| Compound | Case | Functional | Remark | Result |
|---|---|---|---|---|
| substitutional N at the O site in low-density amorphous InGaZnO₄ (ρ = 4.75 g/cm³) | O site, originally CN = 3 with r(O–Ga) = 1.86, 1.89 Å and r(O–In) = 2.23 Å | HISS | a learned potential made the glass; not checked against measurements, and a related check on crystals missed; one site in one model; includes a lasting rearrangement of the glass | (-/+) CTL below the CBM 1.33 eV; (-/+) CTL above the VBM 2.26 eV |
| hydroxylated α-cristobalite SiO₂(101) (single silanols, 4.9 OH/nm²) | N atom (in Cl2H2NSi; bonded to 2 H and Si; accepting an H bond from O, donating an H bond to O) of the adsorbed product of the step O-SiCl3* + NH3 → O-SiCl2(NH2)* + HCl (earlier: SiCl4 binds at O-H and loses Cl as HCl), θ = 0.61 nm⁻² | HSE06 ΔSCF on r2SCAN+rVV10 geometries | not checked against measurements; the product may have lower forms | N 1s binding energy shift relative to N bonded to 3 H in gas-phase NH₃ -0.45 eV |